| Crystal | Space group | Method | Result |
|---|---|---|---|
| NaCaHO | Pm | r²SCAN | total magnetic moment per atom 0.00 μB/atom |
| Al₂ScSe₄ | P3̄m1 | r2SCAN+rVV10 | volumetric mass density 4.07 g/cm3; signed distance to the hull of all other phases (positive above) 86 meV per atom; cohesive energy E_c 4.43 eV/atom; Fermi-level density of states 0.32 per eV per atom |